Computed values

HfSiS<sub>4</sub> (space group I4<sub>1</sub>/amd, No. 141)
functional: BEEF-vdW
conduction-band effective mass: 0.35 m_e

MgY<sub>3</sub>O (space group Pm-3m, No. 221)
functional: HSE06
average volume per atom: 22.6 Å³ per atom

ordered CuGaSe<sub>0.5</sub>Te<sub>1.5</sub> (space group C2, No. 5), ε<sub>biax</sub> = -3.6% in the (001) plane
functional: PET-OMat-S (machine-learned potential)
average volume per atom: 25.7 Å³ per atom

Sr<sub>2</sub>In<sub>2</sub>O<sub>5</sub> (space group I-42m, No. 121)
functional: GW (G₀W₀@r2SCAN)
calculated E<sub>g</sub> (direct): 3.191 eV